{"formula": "clean (0001) surface of β-Si3N4", "case": "C atom (in C3H8N; bonded to 2 H, N and C) of the adsorbed product of the step Hf(NEtMe)4 → Hf(NEtMe)3* + NEtMe*, adsorption density 0.67 nm⁻²", "xc": "HSE06 ΔSCF on r²SCAN+rVV10 geometries", "remark": "its lab check passed, but had no case like this; the surface is metastable, as it has a lower form; the product may have lower forms", "core-level C 1s binding energy (from the vacuum level of the adsorbate-free surface, calibrated to one measured line) [eV]": 290.87}
{"formula": "the aqueous cleavage of the Si-F bond of SiH(SiH3)2-F (a cluster model of silicon after a halogen's etch) by water", "case": "3 further explicit waters, in pure water, associative path", "xc": "LC-ωPBE-D3(BJ)/SMD//B3LYP-D4", "remark": "this method missed its lab check", "Gibbs energy of the reactant complex relative to the separated reactants (25 °C) [kJ/mol]": 18.1, "Gibbs energy of the intermediate relative to the separated reactants (adduct, 25 °C) [kJ/mol]": 65.4, "Gibbs energy of the product complex relative to the separated reactants (25 °C) [kJ/mol]": 23.3}